First-principles data

PBE predicts that MnCs2S2 (space group Ibam, orthorhombic) (+1% uniaxial strain along [001]) has a largest spin moment on one atom of 4.091 μB, an energy relative to the unstrained cell of 0.408 meV/atom and a uniaxial stress, positive in tension of 0.380 GPa. PBE gives ZnNiBa4 (space group F-43m, cubic) a largest spin moment on one atom of 0.010 μB. PBEsol gives GaMnTe2I (space group P2/m, monoclinic) (remark: doubtful: it relaxed to a cell whose proportions differ from the given one's by over 8%) a largest spin moment on one atom of 3.940 μB. PBE+U gives ZrZnMnO4 (space group P4_322, tetragonal) a largest spin moment on one atom of 4.580 μB.